Computed values

formula  symmetry  system  theory  remark  result
YPt2Ge  P63/mmc  neutral point defect Ge_Y, 32 atoms per supercell  r2SCAN+SOC  -  density of states within about 0.4 eV of the Fermi level 0.376 states/eV per atom
BaNbNiAs2  I-4m2  point defect Bi_As, on 1 of 10 sublattice sites  r2SCAN+SOC  -  density of states within about 0.4 eV of the Fermi level 0.656 states/eV per atom
Ga2Al2N3As  Cm  -  r²SCAN  -  density of states within about 0.4 eV of the Fermi level 0.040 states/eV per atom
Ti3TaMo8  Immm  point defect Cr_Mo (next to 9 Mo, 2 Ta and 3 Ti), on 1 of 24 sublattice sites  PBEsol  -  density of states within about 0.4 eV of the Fermi level 0.768 states/eV per atom
MgTiCu4  F-43m  neutral Cu vacancy, 24-atom cell  v2-sregTM  -  density of states within about 0.4 eV of the Fermi level 0.702 states/eV per atom
ScHfZr6  P-6m2  point defect Ta_Zr (site 1 of 2), on 1 of 18 sublattice sites  HSE06  -  density of states within about 0.4 eV of the Fermi level 0.592 states/eV per atom
tetragonal spinel NiCr2O4  -  point defect Al_Ni, on 1 of 4 sublattice sites  optB88-vdW  -  density of states within about 0.4 eV of the Fermi level 0.785 states/eV per atom; spin polarisation near the Fermi level 5.15 %; net spin moment of the cell 25.05 μB; largest spin moment on one atom 2.732 μB
La4IrPdTe2  P2/m  neutral Te vacancy (site 1 of 2), 32-atom cell  optB88-vdW  -  density of states within about 0.4 eV of the Fermi level 0.647 states/eV per atom
BaPt3Cu2  P6/mmm  point defect Rb_Ba, on 1 of 6 sublattice sites  r²SCAN  -  density of states within about 0.4 eV of the Fermi level 0.529 states/eV per atom
CaYAuAg  F-43m  point defect Cu_Au, on 1 of 8 sublattice sites  r²SCAN  -  density of states within about 0.4 eV of the Fermi level 0.641 states/eV per atom
TaNb3As2P2  C2  point defect Se_P, dopant: Se, 25%  PBEsol  -  density of states within about 0.4 eV of the Fermi level 0.303 states/eV per atom
Ca5Li  P-1  -  PBEsol  doubtful  density of states within about 0.4 eV of the Fermi level 1.189 states/eV per atom